Simulation summary

According to HSE06, Ba2GeSe4 (P21/m) (remark: without LO-TO splitting) has an ω_max(Γ) of 295 cm^-1.
At the PET-OMAD-S (machine-learned potential) level, tetragonal Ni2B (No. 140) (ε_[001] = +2.4%, uniaxial) (remark: without LO-TO splitting) shows an ω_max(Γ) of 493 cm^-1.
According to PBEsol, cubic Hf3RuCN3 (No. 221) (remark: without LO-TO splitting) has an ω_max(Γ) of 612 cm^-1.
According to r²SCAN, orthorhombic Ti2CuB2 (No. 65) (remark: without LO-TO splitting) has an ω_max(Γ) of 854 cm^-1.
At the MACE-MPA-0 (machine-learned potential) level, tetragonal YLuHgO2 (No. 107) (using the YLuAgO2 cell parameters) (remark: without LO-TO splitting) shows an ω_max(Γ) of 456 cm^-1.
According to PBEsol, tetragonal BaAgSn3 (No. 107) (remark: without LO-TO splitting) has an ω_max(Γ) of 167 cm^-1.
According to SevenNet-0 (machine-learned potential), TaWRu3Co3 (P4mm) (remark: without LO-TO splitting) has an ω_max(Γ) of 234 cm^-1.
At the PET-MAD-S 1.6 (machine-learned potential) level, Hf4CuZnN2 (P-6m2) (remark: without LO-TO splitting) shows an ω_max(Γ) of 508 cm^-1.
According to PBEsol, monoclinic CuNbO3 (No. 12) (under biaxial strain of -1% in the (001) plane) (remark: without LO-TO splitting) has an ω_max(Γ) of 873 cm^-1.
At the HSE06 level, orthorhombic Y2AgGe (No. 38) (remark: without LO-TO splitting) shows an ω_max(Γ) of 180 cm^-1.
At the r²SCAN level, tetragonal Ga2AlNP2 (No. 119) (ε_[001] = -3%, uniaxial) (remark: without LO-TO splitting) shows an ω_max(Γ) of 522 cm^-1.
According to r²SCAN, W2AlC (P63/mmc) (-0.75% biaxial strain in the (10-10) plane) (remark: without LO-TO splitting) has an ω_max(Γ) of 698 cm^-1.